DFT results

1. a-HfO2 slab with 6.7 surface OH per nm², tris(methylcyclopentadienyl)yttrium adsorbed on a full inhibitor layer of aniline (bound by aniline + OH* → C6H6N* + H2O; 4.2 per nm²), cell footprint 1.19 nm²: transition-state theory on rev-vdW-DF2//r2SCAN+rVV10 (remark: not checked against measurements; one patch of a glass that a learned potential made; with estimated vibrations) Arrhenius E_a for molecular desorption at 250 °C 0.65 eV, log10 of the rate constant for non-dissociative desorption in s⁻¹ at 150 °C 10.4, log10 of the rate constant for non-dissociative desorption in s⁻¹ at 250 °C 11.9, log10 of the rate constant for non-dissociative desorption in s⁻¹ at 350 °C 12.9